Computed values

tetragonal Mg2InAl in P4/mmm
functional: DFT-r2SCAN
elastic constant C11: 91.3 GPa
elastic constant C12: 33.0 GPa
elastic constant C13: 33.5 GPa
elastic constant C33: 96.0 GPa
elastic constant C44: 22.2 GPa
elastic constant C66: 32.1 GPa

rhombohedral Ca2Mg2Zn15 in R-3m
functional: DFT-r2SCAN
elastic constant C11: 138 GPa
elastic constant C12: 40.8 GPa
elastic constant C13: 39.5 GPa
elastic constant C33: 136 GPa
elastic constant C44: 37.4 GPa
elastic constant C14: -4.7 GPa

Cs3Co(NO2)6 in Fm-3
functional: r²SCAN+U
elastic constant C11: 43.4 GPa
elastic constant C12: 9.0 GPa
elastic constant C44: 7.6 GPa

monoclinic NiBi2 in C2/m
functional: DFT-r2SCAN
elastic constant C46: -5.4 GPa

orthorhombic KGaH4 in Pnma
functional: DFT-r2SCAN
elastic constant C11: 22.7 GPa
elastic constant C12: 12.6 GPa
elastic constant C13: 5.1 GPa
elastic constant C22: 21.9 GPa
elastic constant C23: 5.9 GPa
elastic constant C33: 27.5 GPa

tetragonal Ti2Al3 in P4/m
functional: DFT-r2SCAN
elastic constant C16: -6.3 GPa

monoclinic Ni4Ge3Si in Pm
functional: DFT-r2SCAN
elastic constant C44: 86.2 GPa
elastic constant C55: 122 GPa
elastic constant C66: 121 GPa
elastic constant C15: 4.4 GPa
elastic constant C25: -0.4 GPa
elastic constant C35: -6.8 GPa

triclinic Ba11Ta6S26 in P1
functional: r²SCAN+rVV10
elastic constant C45: 1.0 GPa
elastic constant C46: -2.0 GPa
elastic constant C56: 3.6 GPa

InGaO3 in R-3
functional: DFT-r2SCAN
elastic constant C11: 345 GPa
elastic constant C12: 169 GPa
elastic constant C13: 126 GPa
elastic constant C33: 296 GPa
elastic constant C44: 73.8 GPa
elastic constant C14: 11.9 GPa

tetragonal Ti4RhAu in P4/mmm
functional: DFT-r2SCAN
elastic constant C11: 267 GPa
elastic constant C12: 91.1 GPa
elastic constant C13: 130 GPa
elastic constant C33: 186 GPa
elastic constant C44: 93.8 GPa
elastic constant C66: 60.8 GPa

triclinic NaBaP3O9·3H2O in P-1
functional: DFT-r2SCAN
elastic constant C44: 13.1 GPa
elastic constant C55: 14.7 GPa
elastic constant C66: 12.2 GPa
elastic constant C14: -1.8 GPa
elastic constant C15: -6.7 GPa
elastic constant C16: 5.9 GPa

Y6Zn23 in Fm-3m
functional: DFT-r2SCAN
elastic constant C11: 132 GPa
elastic constant C12: 60.5 GPa
elastic constant C44: 57.3 GPa

tetragonal CaCu4Sn2 in I4/mcm
functional: DFT-r2SCAN
elastic constant C11: 126 GPa
elastic constant C12: 68.3 GPa
elastic constant C13: 54.6 GPa
elastic constant C33: 218 GPa
elastic constant C44: 40.3 GPa
elastic constant C66: 12.4 GPa

tetragonal HfTiMn2Ir2Al2 in P-4m2
functional: DFT-r2SCAN
elastic constant C11: 284 GPa
elastic constant C12: 57.8 GPa
elastic constant C13: 148 GPa
elastic constant C33: 198 GPa
elastic constant C44: 118 GPa
elastic constant C66: 37.1 GPa

Tl3VSe4 in I-43m
functional: r²SCAN+rVV10
elastic constant C11: 52.5 GPa
elastic constant C12: 15.5 GPa
elastic constant C44: 5.1 GPa

triclinic Ag2BiS3 in P-1
functional: DFT-r2SCAN
elastic constant C24: 2.9 GPa
elastic constant C25: 7.3 GPa
elastic constant C26: 8.5 GPa
elastic constant C34: -2.4 GPa
elastic constant C35: 4.2 GPa
elastic constant C36: 12.1 GPa